First-principles data

| Formula | Case | Method | Remark | Band-center energy of the second-lowest W d level in the majority-spin conduction band, referenced to the VBM [eV] | E_min − E_VBM of the second-lowest majority-spin W d level in the conduction band [eV] | top of the next-to-lowest majority-spin-channel W d band inside the conduction band, referenced to the VBM [eV] | Occupation of the second-lowest majority-spin W d level in the CB [%] | Second-lowest majority-spin W d conduction-band level weight on W [%] |
|---|---|---|---|---|---|---|---|---|
| MgZnO2 (Pmc21) with W on 12.5% of the Zn sites (2.6×10²¹ cm⁻³) | ordered alloy, periodic array of neutral dopants, at the undoped r2SCAN lattice, site symmetry m, no spin-orbit coupling | r2SCAN | not checked against measurements; the host is distorted throughout the cell; another form is close in energy, and other methods may prefer it; the valence band edge is ill-defined | 6.75 | 5.40 | 8.48 | 0.0 | 36 |